r²SCAN predicts that the (010) surface of As2 Ga3 In1 N2 in Cm (9.0 Å film) has a surface energy σ of -0.16 J m-2.
SevenNet-l3i5 (machine-learned potential) predicts that a neutral yttrium antisite on the magnesium site (YMg) in Ag1 Mg2 Y1 in Cmcm (32-atom cell, from the pure elements) (remark: doubtful: it relaxed to a cell whose proportions differ from the given one's by over 8%) has an E_form of 0.41 eV.
HSE gives the (100) surface of Ba3 Ir1 O7 in P4/mbm (3.9 Å film) a magnetic moment of 0.09 Bohr magnetons per atom.
LDA gives Co1 Ge2 Ir1 in Fm-3m (remark: doubtful: it includes the strain energy of another functional's geometry) a formation energy of -0.04 eV per atom.
PBEsol+DMFT predicts that a (100)-oriented film of Mn1 Pt2 Zr1 (about 8 Å thick, with Ti for the outermost Mn) has a largest long-lived d-shell local moment in the paramagnetic state of 3.247 μ_B and a max. instantaneous d moment of 3.461 μ_B.
LDA gives ZrCr6Ge6 in P6/mmm a density of electronic states g(E) within roughly 0.4 eV on either side of the Fermi level of 0.867 states/eV per atom.
r²SCAN+rVV10 gives Al1 Cr1 La3 S7 in P63 a formation energy of -2.11 eV per atom.
optB88-vdW gives the (010) surface of Co1 Rh2 W1 in Ama2 (9.2 Å film) (remark: doubtful) a magnetic moment of 0.12 Bohr magnetons per atom.